Simulation summary

Q: What does harmonic transition-state theory on r²SCAN+rVV10//rev-vdW-DF2 give for the reaction of adsorbed cyclo[C(CH₂)CHCHCHCH] with adsorbed O to adsorbed cyclo[C(CH)CHCHCHCH] and OH on Ir(111) (remark: the same calculation in rev-vdW-DF2 missed its lab check on barriers)?
A: The lg(k_f/s⁻¹) at 200 °C, site-normalised, unit coverages is -3.0, the lg(k_f/s⁻¹) at 300 °C, site-normalised, unit coverages is -0.2, the lg(k_f/s⁻¹) at 400 °C, site-normalised, unit coverages is 1.8 and the log10 of the backward rate constant in site⁻¹ s⁻¹ at 300 °C and unit coverages is 6.9.

Q: What does ωB97M-V without VV10//ωB97X-D3(BJ) give for gaseous Ni(CO)(PF3) (name: carbonyl(trifluorophosphine)nickel) (remark: not checked against measurements)?
A: The orientationally averaged static electronic polarizability is 10.5 Å^3.

Task: estimate the DFT (LDA) result for wz-AlN:Sr,Zr with 25% Sr and 25% Zr as percentages of all cation sites (stress-free, one quasi-random Al24Sr12Zr12N48 cell, single domain) (remark: not checked against measurements).
Answer: e33 piezoelectric coefficient 2.08 C/m2, e31 piezoelectric coefficient -0.49 C/m2, e15 piezoelectric coefficient -0.40 C/m2 and e31,eff of a substrate-clamped thin film -1.90 C/m2

Q: What does harmonic transition-state theory on rev-vdW-DF2 give for the reaction Si2H6* → 2 SiH3* on Si-terminated tetragonal MoSi2(112) precovered with 7.3 O per nm² (1.24 nm² cell) (remark: this method missed its lab check on clean surfaces' barriers; the layer has a lower arrangement that the search missed; the surface itself rearranges; counts from the reactant's rearranged layer; may include a further rebuilding of the surface; any barrier to entering the layer is left out; DFT didn't follow the whole path)?
A: The log10(s_r) at 300 °C, with s_r the reactive sticking coefficient without blocking by the layer is -3.5.

Q: What does ωB97M-V/SMD//B3LYP-D4 give for the aqueous cleavage of the Si-N bond of Si(OH)2-NH in the ring Si(OH)2NH(SiH2NH)3 (a cluster model of silicon nitride) by water (3 further explicit waters, in pure water, associative path) (remark: this method missed its lab check; a lower path may exist; ωB97M-V's Si-N barriers are far below those from measured etch rates)?
A: The gas-phase electronic term ΔE‡_gas of the Gibbs energy of activation at 25 °C is 26.6 kJ mol⁻¹, the contribution of implicit solvation to the free energy of activation at 25 °C is -3.4 kJ mol⁻¹, the ZPE contribution to ΔG‡ at 25 °C is 7.6 kJ mol⁻¹, the finite-temperature enthalpy correction to the Gibbs free energy barrier (without ZPVE) at 25 °C is -9.1 kJ mol⁻¹ and the entropy correction (-TΔS) to the Gibbs activation energy at 25 °C is 65.6 kJ mol⁻¹.

Task: estimate the ωB97M-V//ωB97X-D3(BJ) result for C–OH bond cleavage in gas-phase C(OH) (remark: not checked against measurements).
Answer: bond strength (BDE, 0 K) 5.58 eV

Task: estimate the DFT-r2SCAN result for an Ag_{Al} center in 2H-aluminium nitride.
Answer: closest silver–nitrogen distance, charge state +1 2.12 Å, off-center displacement of Ag (charge state +1) 0.00 Å, closest silver–nitrogen distance, charge state 0 2.13 Å, off-center displacement of Ag (charge state 0) 0.06 Å, closest silver–nitrogen distance, charge state -1 2.15 Å and off-center displacement of Ag (charge state -1) 0.02 Å

Q: What does r²SCAN+rVV10 give for the etch step (*Ge)3GeCl + NH3(g) → (*Ge)3Ge(NH2) + HCl(g) (NH3 replacing Cl) on Ge(111), with one Cl on each top Ge atom (1.25 nm² cell) (remark: not checked against measurements)?
A: The adsorption energy of the pre-reaction complex (negative if exothermic) is -0.14 eV.

Task: estimate the ωB97M-V//r²SCAN+rVV10 result for XeF2 adsorbed on amorphous Si3N4 with 4.3 NH2 and 4.3 NH per nm² (coverage 0.86 per nm², reacted: split into Xe (unbound) and 2 × F (on Si), 2 Xe-F bonds opened) (remark: not checked against measurements; one small patch, and a learned potential made the glass; the surface is metastable, as it has a lower form; other products may be lower).
Answer: reactive adsorption energy from the gas (negative if exothermic) -5.52 eV

Task: estimate the ωB97X-D3(BJ) result for the reactant complex of the gas-phase abstraction Hf(N(CH3)2)4 + H → Hf(CH3NCH2)(N(CH3)2)3 + H2 (doublet).
Answer: r(C–H) of the scissile bond 1.10 Å, bond order (Mayer) of the C–H bond broken on going from reactants to products 0.95, interatomic distance for the H-H bond made in the reaction 2.60 Å and MBO(H–H) for the bond made in the reaction 0.00

Task: estimate the DFT-r2SCAN result for an In atom (neighbours O at 2.07, 2.10, 2.20, 2.22 and 2.23 Å; H at 2.11 Å; nearest metal Zn at 2.96 Å; 2.07 Å from the defect) at an O vacancy holding two H (charge +1; as two H on metals; the missing O was bonded to 3 In; nearest metals In at 2.1 Å, In at 2.1 Å, In at 2.2 Å, Zn at 3.3 Å and Zn at 3.4 Å) in non-crystalline In-Zn oxide of metal composition In:Zn = 5:1 (remark: a learned potential made the glass; the structure isn't a minimum in HSE06; this method's Ga and In couplings were 30 to 70% too small in two measured radicals; the isotropic part lacks core polarization; this form is never the stable one in HSE06).
Answer: ¹¹⁵In hyperfine tensor average (A_xx + A_yy + A_zz)/3 -39.1 MHz, principal hyperfine parameter A_ii of ¹¹⁵In (smallest in magnitude) -37.0 MHz, principal ¹¹⁵In hyperfine coupling constant of intermediate magnitude -39.0 MHz and principal hyperfine parameter A_ii of ¹¹⁵In (largest in magnitude) -41.3 MHz

Task: estimate the r²SCAN+rVV10 result for polar orthorhombic Hf₀.₅Zr₀.₅O₂ (space group 29) with cation-site La at 12.5% and compensating O vacancies on 3.12% of the O sublattice (stress-free, one quasi-random Hf14Zr14La4O62 cell).
Answer: average Z*_Born(La) 4.26 e, average Z*_Born(Hf) 5.25 e, average Z*_Born(Zr) 5.24 e and average Z*_Born(O) -2.64 e

Q: What does LC-ωPBE give for a Si dangling bond (backed by three N) near the interface of Si3N4 on the polar faces of Al0.25Ga0.75N (5.1 Å into the amorphous Si3N4 from interface 2, the N face, (000-1), of Al0.25Ga0.75N against Si3N4, total charge 0, reaction: Si• + HF → Si-F + H) (remark: one path at one site in one model; not checked against measurements)?
A: The energy of the final state with respect to the neutral dangling bond plus free HF is -0.51 eV and the total-energy change from separated reactants to separated products is -0.72 eV.

Task: estimate the ωB97M-V/SMD//B3LYP-D4 with no outer waters result for aqueous-phase [SnF₂(OH)₃(H₂O)]− (octahedral, singlet).
Answer: highest occupied molecular orbital (HOMO) energy -10.703 eV, LUMO eigenvalue (state may have diffuse character) 0.377 eV, ΔG_solv (implicit solvent) -328.9 kJ mol⁻¹ and dipole moment in the center-of-mass frame 6.73 D

Task: estimate the a collision-limit estimate on PBE0-D3(BJ) result for the gas-phase reaction Ga(CF3)Cl2 → Ga(CF3)Cl + Cl (remark: not checked against measurements).
Answer: log10 of the upper limit to the high-pressure-limit rate constant (s⁻¹) at 200 °C -27.9, log10 of the upper limit to the high-pressure-limit rate constant (s⁻¹) at 300 °C -20.1 and log10 of the upper limit to the high-pressure-limit rate constant (s⁻¹) at 400 °C -14.6

Task: estimate the DFT-r2SCAN result for a Si dangling bond (backed by three Si) near the interface of HfO2/SiO2 on Si(001) (0.6 Å into the Si from interface 4, the lower (001) face of Si against SiO2, total charge 0, reaction: Si• + HF → Si-F + H) (remark: one path at one site in one model; the released atom ends up bonded, not free; the reactants have a lower arrangement; not checked against measurements).
Answer: E_a (forward) 1.32 eV and energy of the final state relative to the initial state -0.04 eV